Relaxed structures from a DFT study of these cases:
- an O vacancy with added Cl near the interface of amorphous HfO2 on amorphous SiO2
- an O vacancy near the interface of amorphous HfO2 on amorphous SiO2

They can include metastable forms and reference structures, such as a clean host or a free molecule. Learned potentials proposed many of the starting structures, and made any amorphous part.

A periodic cell (ClHf40O149Si35, charge +3), relaxed in r2SCAN:
225
Lattice="11 0 0 0 11 0 0 0 24.3671" pbc="T T T"
O 7.028 3.637 0.136
Si 8.019 2.34 0.196
Hf 8.057 7.324 0.184
Hf 3.368 10.736 0.173
O 1.234 3.243 0.582
Hf 4.412 7.582 0.819
O 0.948 8.64 0.759
O 7.061 1.215 0.957
O 9.335 2.754 1.109
Hf 10.606 4.565 1.106
O 1.714 0.25 1.309
O 6.304 8.041 1.301
O 8.765 5.749 1.468
O 9.056 8.651 1.483
Hf 7.281 10.036 1.496
Hf 10.883 10.424 1.462
O 4.052 0.881 1.832
O 3.532 9.265 1.804
O 9.035 0.095 2.05
Hf 2.324 2.098 2.02
O 0.685 5.793 2.286
O 3.463 6.705 2.39
O 4.193 3.358 2.471
Hf 5.702 1.921 2.649
O 5.854 10.786 2.937
O 0.16 1.267 2.972
O 7.401 2.998 2.983
Hf 9.251 1.844 3.131
Hf 1.599 7.611 3.051
O 0.224 9.168 3.096
Hf 7.95 4.932 3.166
O 9.844 4.073 3.254
O 7.584 9.204 3.414
Hf 3.755 10.411 3.428
O 1.529 3.369 3.459
Hf 4.078 5.104 3.52
O 6.03 5.556 3.52
Hf 9.363 8.358 3.483
O 2.6 0.968 3.872
Hf 0.42 4.907 4.309
O 8.364 6.695 4.325
O 8.219 0.599 4.447
O 10.924 7.037 4.364
O 2.808 8.679 4.352
O 2.228 5.904 4.515
O 5.465 1.67 4.636
Hf 1.141 1.82 4.934
Hf 6.65 10.203 4.885
O 10.038 2.279 5.227
O 4.031 3.95 5.243
O 4.638 10.237 5.235
O 7.619 4.45 5.402
O 6.145 8.259 5.444
Hf 6.592 6.305 5.539
O 4.516 6.364 5.461
O 9.394 9.094 5.499
O 0.364 0.075 5.857
O 1.379 3.784 5.946
O 10.222 5.193 6.021
Hf 4.094 8.401 6.023
Hf 9.27 0.33 6.135
Hf 9.853 7.184 6.185
Hf 4.5 2.248 6.266
Hf 2.908 5.266 6.385
O 2.499 1.707 6.527
Hf 8.996 3.597 6.585
O 7.316 10.635 6.78
O 8.022 6.763 7.015
O 8.332 1.817 7.138
O 0.529 7.867 7.096
O 2.766 9.692 7.234
O 3.16 7.006 7.4
Hf 0.811 9.838 7.389
O 5.954 2.902 7.617
O 4.749 0.7 7.692
O 3.56 3.798 7.811
O 5.063 8.717 7.882
Hf 1.682 2.98 7.951
O 10.732 3.05 7.988
O 10.055 10.75 8.049
O 1.343 5.219 8.076
O 5.758 5.79 8.13
Hf 6.739 1.006 8.228
O 8.657 4.267 8.524
Hf 1.73 7.208 8.839
Hf 4.095 10.2 8.84
Hf 7.72 6.085 8.909
Cl 1.928 0.716 9.202
Hf 5.091 4.026 9.22
O 9.748 6.525 9.169
Hf 10.65 4.651 9.316
Hf 4.856 7.324 9.335
O 0.474 8.851 9.428
O 6.128 10.425 9.538
O 3.122 8.468 9.604
O 8.278 1.298 9.659
O 6.874 7.613 9.832
O 3.587 5.846 9.888
Hf 9.732 10.97 9.985
O 5.821 2.2 10.111
O 1.278 3.534 10.213
O 6.772 4.698 10.246
O 0.93 6.202 10.509
O 8.958 9.275 10.606
Hf 7.873 3.047 10.668
Hf 10.396 7.715 10.837
O 3.898 3.616 10.907
O 9.775 3.72 10.929
Hf 6.934 9.347 11.048
O 0.217 0.591 11.238
O 5.016 8.386 11.219
O 3.928 10.718 11.155
Hf 2.497 5.023 11.461
Hf 4.304 1.734 11.564
O 9.88 1.027 11.799
O 8.964 6.686 11.846
Hf 0.267 2.626 11.921
O 7.262 0.017 12.058
Si 4.124 9.4 12.144
O 2.412 1.963 12.342
O 7.714 2.564 12.513
O 0.327 8.013 12.497
O 0.957 4.347 12.91
O 3.419 5.876 12.976
O 7.231 8.233 12.954
O 2.888 8.798 12.96
Si 7 1.226 13.104
O 5.404 1.62 13.1
Si 8.388 7.085 13.292
O 5.235 9.782 13.299
O 0.377 1.97 13.792
Si 1.906 1.511 13.872
O 2.054 10.942 14.001
O 7.703 5.899 14.132
Si 0.054 7.689 14.06
Si 6.118 8.687 14.131
O 9.626 4.197 14.224
O 9.45 7.858 14.244
O 5.281 7.34 14.318
Si 0.208 4.617 14.41
Si 4.269 6.046 14.353
Si 2.317 9.419 14.377
O 0.439 6.205 14.526
O 7.532 0.866 14.562
O 5.04 4.634 14.581
O 2.849 2.28 14.893
O 0.961 8.726 14.884
Si 8.389 4.796 15.127
O 7 9.384 15.284
O 3.41 9.333 15.557
O 7.205 3.848 15.717
O 3.432 6.326 15.723
O 0.705 3.952 15.784
Si 7.671 10.827 15.781
Si 5.59 3.956 15.968
O 4.949 2.502 16.313
O 9.202 10.87 16.32
Si 3.394 2.063 16.41
O 9.152 5.478 16.372
O 0.265 1.501 16.822
O 3.06 0.557 16.855
O 6.789 0.309 17.028
Si 3.342 9.99 17.05
Si 0.863 3.01 17.102
O 5.062 4.895 17.193
Si 4.177 6.267 17.18
O 2.465 2.976 17.37
O 5.285 7.43 17.399
Si 10.008 0.693 17.485
O 4.729 9.915 17.788
Si 8.924 5.766 17.948
O 2.341 9.124 17.971
O 7.612 6.631 18.104
O 9.124 1.842 18.25
Si 6.151 10.439 18.216
O 3.075 6.537 18.332
O 0.112 3.544 18.438
O 10.193 6.577 18.507
Si 6.43 7.579 18.543
O 6.999 9.098 18.547
O 8.663 4.39 18.749
O 10.438 10.651 18.654
Si 9.649 3.159 19.054
Si 2.586 7.926 19.053
O 5.992 0.354 19.512
O 1.206 7.652 19.785
Si 10.665 7.257 19.884
O 5.905 7.131 20.015
Si 9.901 10.222 20.128
O 3.648 8.393 20.206
O 9.836 8.612 20.225
O 8.44 10.833 20.425
Si 7.035 0.562 20.704
O 9.657 2.939 20.677
O 7.19 2.148 20.88
O 10.486 6.179 21.094
Si 4.739 7.545 21.06
O 10.897 10.839 21.256
Si 8.372 2.905 21.666
O 3.969 6.256 21.675
O 6.376 10.947 22.04
O 7.833 4.366 22.111
O 5.458 8.445 22.246
Si 0.408 0.287 22.702
O 0.976 1.823 22.651
O 5.204 4.197 22.703
Si 10.657 6.54 22.657
O 1.003 7.492 22.723
O 2.588 4.088 22.752
Si 3.874 5.122 22.843
Si 6.192 9.689 22.992
O 8.596 2.062 23.065
O 1.706 10.239 23.064
Si 6.671 4.61 23.226
O 9.406 7.382 23.175
Si 1.98 2.785 23.497
Si 1.614 8.626 23.648
O 10.785 5.268 23.674
O 6.702 6.13 23.725
O 3.23 8.589 23.813
O 7.549 9.302 23.808
O 10.45 10.978 23.947
O 3.118 1.796 24.117
O 3.893 5.9 24.258
O 5.312 10.213 24.282

A periodic cell (ClHf40O149Si35, net moment 1 μB), relaxed in r2SCAN:
225
Lattice="11 0 0 0 11 0 0 0 24.3671" pbc="T T T"
O 7.023 3.647 0.08
Hf 7.999 7.339 0.131
Si 7.988 2.33 0.165
Hf 3.331 10.741 0.186
O 1.165 3.241 0.584
O 0.85 8.678 0.687
O 7.026 1.214 0.896
Hf 4.316 7.553 0.866
O 9.302 2.763 1.061
Hf 10.549 4.585 1.125
O 6.222 8.025 1.192
O 1.663 0.231 1.304
O 8.691 5.763 1.41
O 9.007 8.654 1.42
Hf 7.266 10.085 1.462
Hf 10.833 10.404 1.475
O 3.994 0.891 1.834
O 3.572 9.296 1.772
O 8.994 0.118 2.02
Hf 2.241 2.088 2.06
O 0.587 5.813 2.32
O 3.367 6.685 2.43
O 4.091 3.347 2.485
Hf 5.626 1.939 2.701
O 0.131 1.292 2.936
O 7.362 2.958 2.944
O 5.848 10.832 2.919
Hf 9.22 1.862 3.149
Hf 7.854 4.92 3.105
O 0.145 9.101 3.068
O 9.773 4.102 3.209
Hf 1.521 7.555 3.188
O 7.524 9.166 3.304
Hf 9.277 8.255 3.448
Hf 3.72 10.416 3.434
O 1.465 3.401 3.461
O 5.928 5.457 3.482
Hf 3.967 5.069 3.596
O 2.545 0.968 3.881
O 8.244 6.622 4.208
O 2.797 8.68 4.292
O 8.204 0.586 4.417
Hf 0.314 4.897 4.395
O 10.855 7.048 4.458
O 2.125 5.915 4.587
O 5.365 1.746 4.65
Hf 6.665 10.134 4.847
Hf 1.113 1.867 4.968
O 4.675 10.163 5.147
O 10.009 2.382 5.178
O 3.859 3.9 5.264
O 7.574 4.407 5.399
O 6.151 8.185 5.35
O 9.22 9.039 5.364
O 4.502 6.259 5.489
Hf 6.587 6.25 5.559
O 0.292 0.148 5.8
O 1.291 3.751 5.967
Hf 4.107 8.314 5.973
Hf 9.236 0.273 6.142
O 10.124 5.293 6.063
Hf 9.866 7.332 6.335
Hf 4.464 2.3 6.362
Hf 2.789 5.207 6.521
O 2.469 1.613 6.587
Hf 8.985 3.633 6.63
O 7.278 10.632 6.724
O 7.978 6.79 7.018
O 2.775 9.628 6.964
O 8.375 1.806 7.155
O 0.496 8.105 7.168
O 4.9 0.6 7.402
O 3.128 7.029 7.366
Hf 0.907 10.208 7.502
O 5.898 2.896 7.765
O 5.071 8.681 7.789
O 9.758 10.29 7.846
O 10.703 3.291 7.948
O 3.448 3.77 7.894
O 1.259 5.47 7.993
Hf 1.561 2.675 8.126
Hf 6.756 0.961 8.206
O 5.752 5.832 8.215
Hf 3.926 10.248 8.532
O 0.571 0.923 8.611
O 8.624 4.35 8.554
Hf 1.678 7.403 8.733
Hf 7.693 6.151 8.964
O 9.765 6.705 9.06
Hf 10.691 4.824 9.255
Hf 5.036 4.106 9.371
Hf 4.872 7.468 9.393
O 0.483 9.107 9.545
O 6.071 10.507 9.521
O 3.153 8.582 9.562
Cl 3.084 1.339 9.662
O 8.362 1.27 9.68
Hf 10.004 0.033 9.764
O 3.706 5.908 9.925
O 6.87 7.722 9.858
O 1.326 3.648 10.126
O 5.887 2.349 10.337
O 6.794 4.762 10.299
O 0.969 6.346 10.409
Hf 7.918 3.055 10.624
O 9.024 9.434 10.668
Hf 10.393 7.857 10.799
O 9.841 3.798 10.88
Hf 6.978 9.502 10.984
O 3.915 3.812 11.184
O 10.797 0.952 11.305
O 5.032 8.547 11.359
Hf 2.542 5.259 11.534
O 8.922 6.687 11.642
Hf 0.367 2.735 11.745
O 4.128 10.935 11.707
Hf 4.407 1.902 11.825
O 7.182 0.013 12.206
Si 4.228 9.515 12.417
O 2.397 1.981 12.494
O 7.997 2.487 12.471
O 0.376 7.811 12.483
O 1.064 4.48 12.818
O 7.248 8.201 12.915
O 3.485 6.136 13.047
O 2.83 9.005 13.042
Si 8.366 6.992 13.115
Si 7.154 1.294 13.186
O 5.634 1.86 13.325
O 5.25 9.707 13.688
Si 1.742 1.532 13.934
O 0.387 2.445 13.874
O 7.681 5.753 13.891
Si 0.062 7.449 14.031
O 1.341 10.98 13.959
O 9.448 7.637 14.13
Si 6.304 8.633 14.226
O 9.621 4.137 14.296
Si 2.005 9.559 14.338
Si 0.26 4.356 14.377
Si 4.327 6.136 14.428
O 7.784 0.872 14.607
O 4.932 4.627 14.597
O 0.435 6.001 14.577
O 5.506 7.273 14.562
O 0.87 8.561 14.876
Si 8.359 4.814 15.044
O 2.802 1.889 15.071
O 7.329 9.312 15.284
O 3.059 9.769 15.523
O 7.179 3.861 15.655
Si 7.962 10.765 15.75
O 3.484 6.418 15.803
O 0.716 3.946 15.902
Si 5.575 3.928 15.927
O 9.513 10.81 16.246
O 4.99 2.457 16.288
O 8.949 5.66 16.295
Si 3.461 1.999 16.549
O 0.489 1.457 16.899
Si 3.434 10.06 17.046
O 7.17 0.189 17.083
Si 0.981 3.012 17.178
O 5.061 4.832 17.193
O 5.004 9.831 17.196
Si 4.19 6.207 17.256
O 3.263 0.629 17.366
O 2.589 3.065 17.399
Si 10.204 0.633 17.472
O 5.304 7.321 17.607
Si 8.936 5.746 17.901
O 2.6 9.093 18.019
Si 6.245 10.326 18.06
O 9.273 1.771 18.186
O 3.068 6.445 18.405
O 7.66 6.538 18.39
O 10.241 6.524 18.451
O 0.24 3.463 18.553
O 8.768 4.29 18.566
Si 6.446 7.475 18.731
O 6.96 9.002 18.657
O 10.559 10.588 18.663
Si 9.724 3.091 19.02
Si 2.644 7.876 19.084
O 5.912 0.264 19.327
O 1.2 7.701 19.72
Si 10.675 7.232 19.835
Si 9.89 10.184 20.09
O 5.922 7.045 20.202
O 9.812 8.571 20.17
O 8.408 10.802 20.244
O 3.673 8.335 20.264
Si 6.965 0.464 20.534
O 9.587 2.88 20.632
O 7.123 2.044 20.773
O 10.505 6.167 21.058
Si 4.71 7.483 21.176
O 10.798 10.818 21.274
Si 8.278 2.818 21.592
O 3.878 6.21 21.725
O 6.321 10.795 21.84
O 7.722 4.283 21.986
O 5.383 8.385 22.362
O 0.901 1.825 22.635
Si 10.621 6.554 22.633
Si 0.351 0.282 22.707
O 5.143 4.154 22.703
O 0.957 7.523 22.668
O 2.518 4.065 22.76
Si 3.814 5.071 22.889
O 8.511 2.019 23.007
Si 6.139 9.691 22.969
O 1.672 10.254 23.018
O 9.342 7.387 23.093
Si 6.633 4.583 23.162
Si 1.904 2.767 23.515
O 6.708 6.111 23.6
Si 1.559 8.65 23.618
O 10.752 5.307 23.674
O 3.168 8.572 23.823
O 7.507 9.339 23.769
O 10.402 10.982 23.949
O 3.053 1.782 24.095
O 5.269 10.342 24.181
O 3.858 5.845 24.297

A periodic cell (ClHf40O149Si35, charge -3), relaxed in r2SCAN:
225
Lattice="11 0 0 0 11 0 0 0 24.3671" pbc="T T T"
O 7.016 3.666 0.018
Si 7.971 2.35 0.15
Hf 3.341 10.792 0.12
Hf 8.026 7.298 0.173
O 1.266 3.18 0.557
O 0.821 8.694 0.602
Hf 4.306 7.589 0.837
O 6.993 1.248 0.866
O 9.299 2.774 1.01
O 1.639 0.268 1.095
O 6.227 7.985 1.144
Hf 10.571 4.565 1.158
O 9.013 8.67 1.379
Hf 7.252 10.088 1.438
Hf 10.812 10.426 1.42
O 8.728 5.786 1.488
O 3.534 9.3 1.737
O 3.952 0.932 1.784
O 8.954 0.121 1.958
Hf 2.137 2.008 2.154
O 0.686 5.755 2.272
O 3.416 6.707 2.4
O 4.128 3.387 2.517
O 0.1 1.256 2.702
Hf 5.633 1.971 2.664
O 7.388 2.993 2.922
O 5.84 10.831 2.87
O 0.165 9.098 2.982
Hf 9.232 1.868 3.125
O 9.831 4.071 3.209
Hf 1.559 7.555 3.173
O 7.497 9.122 3.244
Hf 7.906 4.946 3.305
Hf 9.294 8.264 3.407
Hf 3.754 10.389 3.412
O 1.458 3.297 3.525
O 5.992 5.515 3.55
Hf 4.044 5.116 3.618
O 2.442 0.784 3.816
O 8.195 0.583 4.348
O 8.349 6.666 4.322
O 2.815 8.684 4.284
Hf 0.43 4.843 4.415
O 10.914 7.045 4.362
O 5.444 1.758 4.596
O 2.184 5.919 4.558
Hf 6.7 10.09 4.829
Hf 1.157 1.739 5.146
O 10.051 2.287 5.13
O 4.702 10.153 5.14
O 4.052 4.013 5.294
O 9.215 9.085 5.277
O 6.19 8.163 5.388
O 7.629 4.443 5.463
O 4.469 6.366 5.508
O 0.299 10.902 5.589
Hf 6.561 6.25 5.807
O 1.386 3.796 5.987
O 10.176 5.272 5.995
Hf 4.096 8.349 6.012
Hf 9.297 0.274 6.052
Hf 9.885 7.325 6.196
O 2.871 1.739 6.27
Hf 4.697 2.409 6.346
Hf 2.846 5.198 6.594
Hf 9.132 3.604 6.691
O 7.366 10.573 6.672
O 8.355 1.823 7.046
O 8.102 6.89 7.064
O 0.349 8.196 7.139
O 2.617 9.488 7.107
O 5.021 0.621 7.359
O 3.308 7.011 7.548
Hf 0.872 10.524 7.527
O 5.091 8.829 7.726
O 3.558 3.825 7.904
O 1.236 5.696 7.905
O 9.783 10.585 7.896
Hf 1.661 2.329 7.965
O 6.016 2.858 7.986
O 10.827 3.306 7.96
O 5.902 5.916 7.965
Hf 6.872 0.888 8.168
O 8.702 4.386 8.518
Hf 3.887 10.391 8.486
Hf 1.656 7.642 8.584
Hf 7.761 6.177 8.971
O 0.572 1.015 9.089
Hf 10.862 4.836 9.215
O 9.799 6.673 9.207
Hf 4.844 7.528 9.265
Hf 5.037 4.051 9.485
O 6.133 10.539 9.542
O 3.206 8.711 9.576
O 0.443 9.217 9.605
O 8.358 1.324 9.695
Cl 3.326 1.506 9.658
O 6.825 7.73 9.827
Hf 10.043 0.068 9.926
O 3.925 5.888 10.003
O 6.815 4.796 10.228
O 1.38 3.859 10.305
O 1.138 6.538 10.329
O 5.903 2.445 10.609
Hf 7.949 3.075 10.628
O 9.015 9.386 10.733
Hf 10.438 7.847 10.81
O 9.854 3.848 10.869
Hf 6.974 9.494 10.983
O 3.896 3.855 11.324
O 5.043 8.604 11.398
Hf 2.524 5.335 11.483
O 10.56 1.04 11.575
O 8.93 6.704 11.693
O 4.112 0.008 11.806
Hf 0.36 2.801 11.757
Hf 4.409 1.97 11.96
O 7.162 0.01 12.235
Si 4.227 9.56 12.435
O 2.329 1.967 12.515
O 8.011 2.515 12.499
O 0.406 7.691 12.53
O 1.022 4.513 12.886
O 7.238 8.204 12.957
O 2.807 9.052 13.039
O 3.432 6.174 13.102
Si 8.37 7.012 13.145
Si 7.179 1.308 13.189
O 5.67 1.865 13.448
O 5.214 9.705 13.753
Si 1.689 1.536 13.95
O 7.67 5.77 13.917
O 0.372 2.493 13.96
O 1.278 10.985 14.023
Si 0.064 7.407 14.075
O 9.452 7.642 14.175
Si 6.279 8.627 14.241
Si 1.978 9.564 14.337
O 9.603 4.144 14.398
Si 0.253 4.338 14.43
Si 4.296 6.145 14.444
O 7.842 0.863 14.604
O 4.9 4.628 14.623
O 5.493 7.263 14.597
O 0.406 5.985 14.707
O 0.869 8.548 14.895
O 2.791 1.863 15.078
Si 8.33 4.843 15.078
O 7.308 9.3 15.311
O 3.038 9.765 15.529
O 7.159 3.874 15.686
Si 7.954 10.753 15.737
Si 5.556 3.913 15.931
O 3.489 6.419 15.853
O 0.692 3.936 15.986
O 4.99 2.433 16.287
O 8.846 5.737 16.337
O 9.497 10.762 16.264
Si 3.466 1.968 16.542
O 0.501 1.405 16.919
Si 3.432 10.032 17.042
O 7.133 0.19 17.06
Si 0.991 2.962 17.211
O 5.034 4.778 17.225
O 4.993 9.745 17.215
Si 4.228 6.189 17.278
O 3.305 0.6 17.374
O 2.599 3.014 17.422
Si 10.208 0.579 17.471
O 5.414 7.24 17.582
Si 8.95 5.727 17.935
O 2.578 9.086 18.022
Si 6.252 10.279 18.034
O 9.282 1.713 18.197
O 8.818 4.23 18.508
O 3.142 6.468 18.451
O 10.278 6.482 18.462
O 0.276 3.372 18.615
O 7.723 6.48 18.596
O 7.024 8.967 18.59
O 10.552 10.517 18.646
Si 6.494 7.45 18.752
Si 9.741 3.033 19.026
Si 2.652 7.887 19.105
O 5.9 0.179 19.323
O 1.21 7.666 19.726
Si 10.688 7.192 19.858
Si 9.883 10.147 20.083
O 5.892 7.096 20.204
O 9.826 8.534 20.183
O 8.386 10.735 20.226
O 3.657 8.39 20.283
Si 6.953 0.41 20.528
O 9.569 2.846 20.629
O 7.117 1.994 20.723
O 10.51 6.128 21.071
Si 4.682 7.51 21.188
O 10.779 10.851 21.221
Si 8.246 2.786 21.572
O 3.843 6.223 21.679
O 6.305 10.771 21.843
O 7.686 4.258 21.908
O 5.373 8.379 22.373
O 0.87 1.833 22.611
O 5.134 4.19 22.647
O 0.98 7.49 22.635
Si 0.338 0.284 22.672
O 2.513 4.069 22.724
Si 10.638 6.527 22.656
Si 3.794 5.086 22.858
O 1.644 10.239 22.911
O 8.467 2.002 22.982
Si 6.157 9.666 22.987
Si 6.63 4.599 23.109
O 9.362 7.362 23.105
Si 1.956 2.721 23.466
O 6.75 6.123 23.523
Si 1.556 8.664 23.56
O 10.763 5.276 23.682
O 7.537 9.312 23.738
O 3.168 1.694 23.763
O 3.166 8.604 23.763
O 10.355 10.963 23.875
O 3.856 5.879 24.245
O 5.311 10.303 24.216

A periodic cell (ClHf40O149Si35, charge +2, net moment 1 μB), relaxed in r2SCAN:
225
Lattice="11 0 0 0 11 0 0 0 24.3671" pbc="T T T"
O 7.013 3.676 0.08
Hf 8.02 7.353 0.122
Si 7.972 2.361 0.166
Hf 3.308 10.744 0.205
O 1.168 3.267 0.586
O 0.81 8.69 0.593
O 7.015 1.249 0.944
Hf 4.327 7.579 0.885
O 9.288 2.796 1.069
Hf 10.568 4.622 1.125
O 6.233 8.024 1.231
O 1.63 0.243 1.294
O 9.021 8.701 1.41
Hf 10.811 10.367 1.365
O 8.712 5.821 1.477
Hf 7.248 10.074 1.465
O 3.985 0.882 1.854
O 3.443 9.265 1.854
O 9.012 0.13 1.99
Hf 2.235 2.091 2.03
O 0.643 5.826 2.322
O 4.149 3.361 2.5
O 3.411 6.696 2.473
Hf 5.648 1.939 2.678
O 0.153 1.412 2.934
O 5.81 10.792 2.931
O 7.355 3.019 2.968
O 0.187 9.117 3.02
Hf 9.22 1.886 3.075
O 9.8 4.116 3.232
Hf 7.885 4.963 3.173
Hf 1.589 7.606 3.194
O 7.532 9.167 3.32
Hf 9.311 8.296 3.414
O 1.545 3.439 3.478
Hf 3.717 10.431 3.467
Hf 4 5.065 3.612
O 5.956 5.525 3.576
O 2.54 0.971 3.875
O 8.31 6.678 4.317
O 8.153 0.617 4.355
Hf 0.365 4.932 4.35
O 10.89 7.063 4.403
O 2.751 8.72 4.455
O 5.377 1.7 4.642
O 2.168 5.923 4.61
Hf 6.64 10.147 4.842
Hf 1.102 1.891 4.913
O 9.989 2.329 5.197
O 4.64 10.221 5.24
O 3.952 3.932 5.325
O 9.269 9.091 5.348
O 7.589 4.448 5.419
O 6.125 8.226 5.434
O 4.476 6.344 5.549
Hf 6.543 6.264 5.608
O 0.28 0.095 5.663
Hf 9.198 0.371 6.038
O 1.326 3.755 5.982
O 10.17 5.264 6.03
Hf 4.107 8.396 6.093
Hf 9.805 7.276 6.203
Hf 4.464 2.219 6.329
O 2.449 1.608 6.541
Hf 2.827 5.25 6.518
Hf 8.995 3.639 6.612
O 7.271 10.684 6.702
O 8.001 6.79 7.038
O 0.439 8.023 7.118
O 8.361 1.831 7.154
Hf 0.823 10.04 7.242
O 3.099 7.068 7.411
O 2.765 9.739 7.375
O 4.83 0.616 7.651
O 5.916 2.887 7.659
O 9.802 10.412 7.787
O 3.453 3.734 7.892
O 5.086 8.68 7.921
Hf 1.605 2.778 8.006
O 10.708 3.216 7.957
O 1.289 5.407 8.05
O 5.764 5.787 8.146
Hf 6.782 0.995 8.24
O 0.584 0.739 8.476
O 8.649 4.298 8.541
Hf 1.659 7.404 8.79
Hf 7.716 6.086 8.937
Hf 4.176 10.202 8.922
O 9.745 6.595 9.214
Hf 5.062 4.026 9.297
Hf 10.697 4.752 9.299
Hf 4.883 7.326 9.428
O 0.44 9.037 9.515
O 6.202 10.414 9.542
Cl 2.667 1.151 9.617
O 8.402 1.219 9.679
O 3.164 8.466 9.675
Hf 10.003 10.903 9.787
O 3.729 5.772 9.918
O 6.905 7.614 9.883
O 5.854 2.196 10.161
O 1.31 3.632 10.186
O 6.783 4.673 10.26
O 1.004 6.327 10.486
Hf 7.918 2.996 10.627
O 9.043 9.339 10.676
O 9.804 3.728 10.902
Hf 10.414 7.769 10.897
O 3.926 3.65 11.071
Hf 7.044 9.376 11.059
O 10.898 0.878 11.168
O 5.087 8.382 11.314
O 4.102 10.707 11.289
Hf 2.533 5.108 11.495
Hf 4.319 1.76 11.668
Hf 0.308 2.653 11.82
O 8.995 6.688 11.864
O 7.276 10.98 12.158
Si 4.217 9.397 12.26
O 2.405 1.891 12.441
O 7.868 2.492 12.482
O 0.352 7.964 12.576
O 1.04 4.39 12.895
O 3.46 5.997 12.999
O 7.268 8.224 12.987
O 2.894 8.877 12.994
Si 7.073 1.237 13.149
O 5.503 1.69 13.167
Si 8.405 7.057 13.308
O 5.264 9.771 13.463
O 0.287 2.116 13.757
Si 1.737 1.429 13.892
O 1.528 10.853 13.915
O 7.697 5.856 14.109
Si 0.064 7.59 14.125
O 9.625 4.165 14.219
Si 6.205 8.684 14.202
O 9.46 7.786 14.299
Si 0.225 4.521 14.383
Si 4.297 6.092 14.387
O 5.361 7.345 14.448
Si 2.171 9.46 14.351
O 7.602 0.89 14.619
O 5.006 4.636 14.573
O 0.423 6.107 14.58
O 2.758 1.929 15.005
O 0.999 8.566 14.984
Si 8.387 4.762 15.107
O 7.143 9.373 15.321
O 3.285 9.649 15.484
O 7.19 3.814 15.679
O 0.713 3.894 15.784
O 3.45 6.348 15.758
Si 7.821 10.813 15.789
Si 5.576 3.917 15.928
O 4.944 2.452 16.242
O 9.385 10.86 16.23
O 9.115 5.449 16.371
Si 3.408 1.998 16.487
O 0.399 1.464 16.864
Si 3.417 10.03 17.045
O 7.068 0.246 17.139
Si 0.924 3.005 17.118
O 3.161 0.603 17.244
O 5.049 4.823 17.181
Si 4.16 6.19 17.222
O 2.53 3.049 17.352
O 4.944 9.844 17.401
Si 10.111 0.656 17.459
O 5.25 7.338 17.544
Si 8.924 5.715 17.95
O 2.505 9.066 17.949
O 9.215 1.805 18.205
O 7.588 6.526 18.173
Si 6.232 10.342 18.166
O 3.031 6.429 18.36
O 0.173 3.518 18.464
O 10.181 6.561 18.489
Si 6.424 7.476 18.646
O 6.991 8.992 18.636
O 10.457 10.587 18.629
O 8.711 4.33 18.743
Si 9.703 3.108 19.047
Si 2.614 7.864 19.036
O 5.917 0.233 19.462
O 1.196 7.682 19.724
Si 10.665 7.249 19.861
O 5.928 7.038 20.131
Si 9.88 10.203 20.098
O 3.678 8.338 20.182
O 9.829 8.594 20.225
O 8.401 10.793 20.357
Si 6.98 0.503 20.636
O 9.65 2.859 20.664
O 7.162 2.091 20.782
O 10.488 6.172 21.074
Si 4.726 7.514 21.107
O 10.864 10.869 21.208
Si 8.326 2.842 21.607
O 3.902 6.268 21.728
O 7.786 4.312 22.008
O 6.331 10.939 21.997
O 5.396 8.462 22.27
Si 0.395 0.321 22.646
O 0.954 1.86 22.616
Si 10.652 6.574 22.633
O 1.015 7.509 22.624
O 5.172 4.202 22.677
O 2.555 4.107 22.787
Si 3.849 5.122 22.881
O 8.514 2.032 23.029
Si 6.127 9.716 22.991
O 1.708 10.28 22.985
Si 6.662 4.612 23.145
O 9.404 7.431 23.136
Si 1.929 2.804 23.516
O 6.744 6.143 23.583
Si 1.581 8.665 23.556
O 10.769 5.333 23.688
O 3.181 8.604 23.843
O 7.496 9.335 23.787
O 10.421 0.017 23.875
O 3.052 1.808 24.148
O 3.906 5.887 24.302
O 5.262 10.272 24.274
